Simulation summary

crystal & symmetry & case & theory & remark & result \\
\hline
initially clean Ru(0001) with 1.3 Cl atoms added per nm² & - & recoil ejection of RuCl from the surface, kick along the outward normal to the group fragment of 1 Ru and 1 Cl as a whole with ligands that it shared with its neighbours, which has 9 Ru-Ru and 2 Cl-Ru bonds to the surface and whose Ru lies 1.95 Å below the highest atom, 0.76 nm² cell at 0 K & RPBE on r2SCAN geometries & the same calculation in r2SCAN missed its lab check on differences between elements' cohesive energies & frozen-atom removal energy (to take neutral fragment of 1 Ru and 1 Cl far away with every atom frozen) 7.56 eV \\
initially bare amorphous HfO2, then modified (added HBr: 7.5 per nm²) & - & recoil ejection of Br from the surface, kick along the outward normal to the Br atom, which has no covalent bonds to the surface and lies 2.23 Å below the highest atom, 1.19 nm² cell at 0 K, one trajectory after a recoil of 5.44 eV & r2SCAN molecular dynamics & a learned potential made the glass & displacement of Br along the outward surface normal after 14.8 fs 0.53 Å; displacement of Br along the outward surface normal after 29.8 fs 1.04 Å; displacement of Br along the outward surface normal after 44.8 fs 1.52 Å; displacement of Br along the outward surface normal after 61.3 fs 2.01 Å; displacement of Br along the outward surface normal after 79.3 fs 2.51 Å; displacement of Br along the outward surface normal after 98.8 fs 3.01 Å \\
gaseous In(tBu)3 & - & name: tris(tert-butyl)indium & binary-encounter-Bethe (BEB) theory on G0W0 levels//ωB97X-D3(BJ) & this method missed its lab check & peak value of the total electron ionisation cross-section Q$_{ion}$ 41.4 Å² \\
4H-SiC & P63mc & Ti on Si's site next to interstitial C, 4H polytype, charge +2, on the Si site with 4 C at 1.88 to 1.89 Å and the C site with 4 Si at 1.89 Å, atom: Ti with 6 C at 1.98 to 2.80 Å and 3 Si at 2.62 to 2.64 Å, part of the defect & PBEsol ΔSCF on r2SCAN geometries & such values missed their lab check, which had only other elements & Ti 2p BE shift referenced to the titanium-on-silicon defect with charge 0 0.63 eV \\
O vacancy with added 2 H near the interface of SiO2 on the polar faces of 4H-SiC & - & 3.1 Å from interface 1 on the amorphous SiO$_{2}$ side, Si-face (0001) 4H-SiC/SiO$_{2}$ interface & TASK & one site in one model; one charge is only metastable; the passivant doesn't stay bonded at the defect; the same calculation in HSE06 missed its lab check & trap energy E$_{T}$ − E$_{V}$ for the +4/+3 transition, with E$_{V}$ of 4H-SiC -0.15 eV; trap energy E$_{T}$ − E$_{V}$ for the +4/+2 transition, with E$_{V}$ of 4H-SiC -1.81 eV; trap energy E$_{T}$ − E$_{V}$ for the +3/+2 transition, with E$_{V}$ of 4H-SiC -3.48 eV \\
Ti (titanium) & No. 194 & free-standing wire, 0.44 nm across and running along [0001],, 4 atoms per unit cell & PBEsol on rescaled r2SCAN geometries & a lower magnetic state may have been missed & DOS at E$_{F}$ 0.732 states/(eV atom) \\
β-gallium sesquioxide & No. 12 & Be at the Ga position (BeGa), charge 0, spin 1/2, on the Ga site with 4 O at a mean 1.84 Å, about Cs symmetry, nucleus: Ga with 6 O at 1.94 to 2.09 Å, 4.19 Å from the atom with the most spin, mean of 2 alike & r2SCAN on HSE06 geometries & the isotropic part lacks core polarization; in a test radical the isotropic part was over 25% off the all-electron value & ⁶⁹Ga isotropic hyperfine coupling -5.71 MHz; dipolar hyperfine coupling T(⁶⁹Ga) (A∥ = A$_{iso}$ + 2T) 0.20 MHz \\
pristine β-Si$_{3}$N$_{4}$(0001) & - & band of the rock of CH3 bonded to C (mixed with the rock of CH3 bonded to N; rock of CH2 bonded to C and N; the highest in wavenumber of 3 such; 2 modes per cell) at the reacting site after the step Hf(NEtMe)4 → Hf(NEtMe)3* + NEtMe*, 1.5 nm² supercell & PBEsol & not checked against measurements; the product may have lower forms & surface-normal component of the infrared intensity per cell 4.3 km/mol \\
hydroxyl-terminated α-Al$_{2}$O$_{3}$(0001) (15.3 μ-OH/nm²) & - & band of the O-H stretch of weakly hydrogen-bonded OH bonded to two Al (one mode per cell) at the reacting site after the step O-H* + MoOCl4 → O-MoOCl3* + HCl, 1.4 nm² supercell & rev-vdW-DF2 & not checked against measurements; the product may have lower forms & surface-normal component of the infrared intensity per cell 10 km/mol \\
amorphous indium gallium oxide with an atomic In:Ga ratio of 1:2 & - & O atom (bonded to 1 In and 2 Ga at 1.86 to 2.32 Å), no defects, quench #7 & r2SCAN & such values missed their lab check; a learned potential made the glass; the sign means little, as η is near 1 & ¹⁷O C_Q -4.12 MHz; η$_{Q}$ 0.93 \\
(101) surface of α-cristobalite SiO$_{2}$ with a single-silanol density of 4.9 nm⁻² & - & N atom (in C6H20N4Ta; bonded to 2 C and Ta; accepting an H bond from O) of the adsorbed product of the step O-Ta(NMe2)4* + NH3 → O-Ta(NH2)(NMe2)3* + HNMe2 (earlier: Ta(NMe2)5 binds at O-H and loses NMe2 as HNMe2), adsorption density 0.61 nm⁻² & r2SCAN on r2SCAN+rVV10 geometries & the product may have lower forms & Bader atomic charge q(N) in the electronic ground state -1.29 e; Bader charge on N in the core-hole state, including the charge of the hole -1.20 e; increase in the adsorbate's Bader electron population with the core hole (an overestimate of the charge transfer) 0.14 \\
H-terminated Si(111) (one H per surface Si atom) & - & reaction Si-H* + Zr(NMe2)4 → Si-Zr(NMe2)3* + HNMe2 (ligand exchange on a hydrogen-ended surface), 1.15 nm² surface cell & r2SCAN+rVV10 & its k-points omit Γ, so the gap may be too wide & slab LUMO energy relative to vacuum after the reaction step (any gaseous product removed) -2.55 eV \\